Calculated properties

We ran HISS on a Si dangling bond (backed by three C) with added SH near the interface of SiO2 on the polar faces of 4H-SiC (model 3) (0.7 Å into the 4H-SiC from its (0001) silicon-face interface with SiO2 (interface 1)) (remark: one site in one model; one charge is only metastable; a lower structure may be missing; the carrier is trapped on other atoms nearby; its depth differs with its charge; the same calculation in HSE06 missed its lab check) and found that its E(0/-1) − EV in terms of the 4H-SiC valence band edge is 3.91 eV.